We ran AM05 on Y2C in P63/mmc and found that its mean density of states in a window of roughly ±0.2 eV centred on E<sub>F</sub> is 1.002 states/eV per atom.
When PdPtAgAl in I4/mmm (cell parameters taken from PdPtAgGa) is calculated with r2SCAN+SOC, the mean density of states in a window of roughly ±0.2 eV centred on E<sub>F</sub> is 0.271 states/eV per atom.
We ran r2SCAN on ordered In<sub>0.25</sub>Ga<sub>0.75</sub>As<sub>0.25</sub>Sb<sub>0.75</sub> in R3m (biaxial ε<sub>∥</sub> = -3%, (0001) plane) and found that its mean density of states in a window of roughly ±0.2 eV centred on E<sub>F</sub> is 0.042 states/eV per atom, its strain energy is 19.91 meV/atom and its mean in-plane stress σ<sub>∥</sub> (positive = tensile) is -3.873 GPa.
We ran HSEsol on rhombohedral Ni<sub>3</sub>C ([11-20] axis strained by +2%, remaining dimensions unchanged) and found that its mean density of states in a window of roughly ±0.2 eV centred on E<sub>F</sub> is 0.357 states/eV per atom, its strain energy is 3.407 meV/atom and its tension-positive uniaxial stress is 5.872 GPa.
We ran r2SCAN on W<sub>4</sub>NiGaC<sub>2</sub> in P-6m2 (cell parameters taken from V<sub>4</sub>NiGaC<sub>2</sub>) and found that its mean density of states in a window of roughly ±0.2 eV centred on E<sub>F</sub> is 0.712 states/eV per atom.
When Zr<sub>3</sub>C<sub>2</sub> in R3m is calculated with PBEsol, the mean density of states in a window of roughly ±0.2 eV centred on E<sub>F</sub> is 0.543 states/eV per atom, the modulus of rigidity (Hill average) is 63.47 GPa, the E<sub>Hill</sub> is 166.3 GPa, the elastic stiffness coefficient c<sub>11</sub> is 334.1 GPa, the elastic stiffness coefficient c<sub>12</sub> is 90.94 GPa and the elastic stiffness coefficient c<sub>13</sub> is 63.98 GPa.
When B1 ZnSe (under biaxial strain of +3% in the (001) plane, other dimensions fixed) is calculated with TPSS, the mean density of states in a window of roughly ±0.2 eV centred on E<sub>F</sub> is 0.342 states/eV per atom, the ⟨v<sub>F</sub>⟩ is 4.185 10⁵ m/s, the strain energy is 7.065 meV/atom and the mean in-plane stress σ<sub>∥</sub> (positive = tensile) is 4.616 GPa.
When LaEuPo<sub>2</sub> in P4/mmm (applied [001]–[100] shear of +2.25%) is calculated with PBEsol+U, the mean density of states in a window of roughly ±0.2 eV centred on E<sub>F</sub> is 0.443 states/eV per atom, the ⟨v<sub>F</sub>⟩ is 6.105 10⁵ m/s, the DOS spin polarization near E<sub>F</sub> is 5.88 %, the largest local magnetic moment (spin contribution) is 6.752 μB, the strain energy is 0.652 meV/atom and the shear stress τ is 0.268 GPa.
We ran HISS on RuNi2Ga3 in P4/mmm and found that its mean density of states in a window of roughly ±0.2 eV centred on E<sub>F</sub> is 0.232 states/eV per atom.
We ran MS-B86bl on ZrTaB4 in Immm and found that its mean density of states in a window of roughly ±0.2 eV centred on E<sub>F</sub> is 0.234 states/eV per atom.
When MgGa3O in Pm-3m is calculated with LDA, the mean density of states in a window of roughly ±0.2 eV centred on E<sub>F</sub> is 0.439 states/eV per atom.
When AuCu in P-6m2 is calculated with LAK, the mean density of states in a window of roughly ±0.2 eV centred on E<sub>F</sub> is 0.290 states/eV per atom and the ⟨v<sub>F</sub>⟩ is 11.96 10⁵ m/s.
We ran r2SCAN on Hf<sub>3</sub>TiCN<sub>3</sub> in P3m1 and found that its mean density of states in a window of roughly ±0.2 eV centred on E<sub>F</sub> is 0.261 states/eV per atom.
We ran r2SCAN on SrCaMg4Al2Sn2 in Amm2 and found that its mean density of states in a window of roughly ±0.2 eV centred on E<sub>F</sub> is 0.247 states/eV per atom.
When ZrAgGa<sub>5</sub> in P4/mmm is calculated with PBEsol, the mean density of states in a window of roughly ±0.2 eV centred on E<sub>F</sub> is 0.377 states/eV per atom.
When SrPtZn in P-6m2 is calculated with r2SCAN, the mean density of states in a window of roughly ±0.2 eV centred on E<sub>F</sub> is 0.370 states/eV per atom, the intraband plasma frequency ω<sub>p</sub> (isotropic average) is 4.946 eV, the ħω_p,ab is 5.432 eV, the free-carrier plasma energy in the c direction is 3.793 eV, the ρ<sub>0λ</sub> averaged over transport directions is 16.85 10⁻¹⁶ Ω m² and the ρ<sub>0λ</sub> within the basal plane is 14.63 10⁻¹⁶ Ω m².